## ordered Ta0.5Nb0.5O2 (#65)
DFT-r2SCAN results
remark: doubtful: it includes the strain energy of another functional's geometry
formation energy from the elements: -2.74 eV per atom